rev-vdW-DF2 run on surface reaction Al(CH3)3(ads) → Al(CH3)2(ads) + CH3(ads) on Rh(111) at an initial CH3 coverage of 7.0 nm⁻², 1.01 nm² cell (remark: this method missed its lab check on clean surfaces' barriers; the saddle has no imaginary mode on a rigid slab; the saddle is mainly another motion than the bond's breaking) finished: E_TS − E_IS, with the adsorbed reactant as initial state = 0.64 eV, transition-state energy relative to the gas-phase reactant = 0.16 eV
HSE06-D3(BJ)//r2SCAN+rVV10 with a ωB97M-V cluster correction run on Si(111), with one CH3 on each top Si atom, etch step (*Si)3Si(CH3) + H2O(g) → (*Si)2Si(CH3)(OH) + *SiH (H2O breaking the Si-Si back bond), 1.15 nm² cell (remark: r2SCAN+rVV10 missed its lab check on barriers) finished: E(TS) − E(adsorbed reactants) = 2.86 eV, energy of the transition state with respect to the infinitely separated reactants = 2.76 eV, E_a (reverse) = 2.06 eV, overall reaction barrier, taken as the greatest climb from any state to one after it = 2.86 eV
r2SCAN with a full core hole run on glassy InGaZnO4, O atom (neighbours Ga at 1.85 Å (which has 4 O), Zn at 2.01 Å (4 O), Ga at 2.09 Å (5 O), Zn at 2.21 Å (5 O); 3.75 Å from the defect) at an O vacancy (charge 0; the missing O was bonded to 2 In and 1 Zn; nearest metals In at 1.8 Å, In at 1.8 Å, Zn at 2.9 Å, Zn at 3.4 Å and Ga at 3.6 Å) (remark: such values missed their lab check; a learned potential made the glass) finished: O K-edge XAS onset shift vs. the same atom in the defect-free structure = 0.42 eV, shift of the intensity-weighted mean energy of the O K-edge absorption vs. the same atom with the defect absent = 0.10 eV
transition-state theory on optB88-vdW//r2SCAN+rVV10 run on W (110), bare, reaction HfCp(NMe2)3 → Hf(NMe2)3* + C5H5* (HfCp(NMe2)3 = (cyclopentadienyl)tris(dimethylamido)hafnium), 1.13 nm² cell, gas at 10 Pa (remark: r2SCAN+rVV10 missed its lab check on sticking probabilities; a higher saddle may lie on the way; crowded by its periodic images; the adsorbed molecule has a nearly broken bond; the product can fall back, so it assumes a further step that takes 1 s; the saddle may be that of another motion; with estimated vibrations) finished: log10 of the site-normalised net rate (s⁻¹) at 150 °C, parallel reactions not considered = -5.1, log10 of the site-normalised net rate (s⁻¹) at 250 °C, parallel reactions not considered = -4.5, log10 of the site-normalised net rate (s⁻¹) at 350 °C, parallel reactions not considered = -4.1, log10 of the site-normalised net rate (s⁻¹) at 450 °C, parallel reactions not considered = -3.9
transition-state theory on rev-vdW-DF2//r2SCAN+rVV10 run on clean (100) surface of TiN, reaction [CH3O]* + Ru(tmm)(CO)3 → [CH3O]Ru(tmm)(CO)2* + CO (Ru(tmm)(CO)3 = tricarbonyl(trimethylenemethane)ruthenium) at a full inhibitor layer of trimethoxy(propyl)silane (bound by Si(nPr)(OMe)3 → SiC5H13O2* + CH3O*; 1.7 per nm²), less one molecule per cell,, 1.78 nm² cell, gas at 10 Pa (remark: not checked against measurements; with estimated vibrations) finished: E_a,des of the gaseous product at 250 °C (Arrhenius) = 0.30 eV, log10 k_des (k_des in s⁻¹) for the gaseous product at 250 °C = 12.9
r2SCAN+rVV10 run on HfSiO4 with an amorphous structure, reaction Hf-O + H2O → Hf-OH + H-O of one molecule with one Hf-O bond, at one 2.1 Å bond picked for a low transition state, with the attacked Hf bonded to 5 O, and the leaving O to 3 Hf at angles of 97° and 108° to the bond (remark: barely checked against measurements; a learned potential made the glass; probably about 0.2 eV too low, to judge by coupled cluster on molecules; the search is unsure in glasses with a metal; the attacked bond doesn't fully break) finished: E(TS) − E(free molecule) − E(empty glass) = -0.79 eV, activation energy E_a from the lowest-energy pre-reaction state at the bond = 0.47 eV
r2SCAN on r2SCAN+rVV10 geometries run on bare Ge(100) p(2×2) surface with tilted dimers, surface Ge atom (bonded to 3 Ge, and to In of the adsorbate; 0.3 Å below the adsorbate-free surface's top heavy atom) beside reacted InMe3 (split into C2H6In (on Ge) and CH3 (on Ge)), coverage 0.78 per nm² (remark: other products may be lower) finished: initial-state Bader charge of Ge (no core hole) = -0.15 e, QTAIM charge of Ge in the presence of the core hole, including the hole's charge = -0.46 e
HSE06 hybrid DFT run on oxygen vacancy (V_O) close to the interface between amorphous HfO2 and amorphous InGaZn4O7, 2.9 Å into the amorphous InGaZn4O7 from interface 2, at a site bonded to 1 Ga + 3 Zn (remark: one site in one model; one charge is only metastable; the glass itself may hold the carrier; this method missed its lab check) finished: thermodynamic transition level ε(+1/0) relative to the valence band maximum of amorphous InGaZn4O7 = 2.78 eV, (+1/0) charge transition level below the CBM of amorphous InGaZn4O7 = -0.31 eV, thermodynamic transition level ε(+1/0) relative to the valence band maximum of amorphous HfO2 = 2.81 eV, (+1/0) charge transition level below the CBM of amorphous HfO2 = 2.75 eV
rev-vdW-DF2 run on free-standing monolayer h-BN hosting Ga at one B site beside one missing N atom (remark: not checked against measurements) finished: binding energy E_b (energy cost of separating the pair) for neutral pair from neutral constituents = 3.76 eV
r2SCAN+rVV10 run on anatase-type TiO2 containing 1 oxygen vacancy and 1 Ti-site Sr for every 16 formula units, lowest arrangement found, stress-free, space group Pm, the ideal anatase cell's axes a ≤ b (remark: this method missed its lab check; the cell is polar, so this may be a frozen ferroelectric's response) finished: soft-mode frequency along the a axis = 254 1/cm, soft-mode frequency (E ∥ b) = 119 1/cm, soft-mode frequency ω_s in the c direction = 318 1/cm, soft-mode fraction of the ionic dielectric constant along a = 0.19, soft-mode share of the b-axis lattice permittivity = 0.32, soft-mode dielectric strength normalised to the sum over all polar phonons (E ∥ c) = 0.45
rev-vdW-DF2 run on [AlMe2(OiPr)]2 adsorbed on bare Cu(111), coverage 0.67 per nm², intact (remark: the same calculation in r2SCAN+rVV10 missed its lab check) finished: E_ad (negative values indicate attraction to the surface) = -0.89 eV
HSE06 hybrid DFT run on Y2Ni2In (P4/mbm), r2SCAN structure finished: average carrier speed at the Fermi level = 5.42 ×10⁵ m/s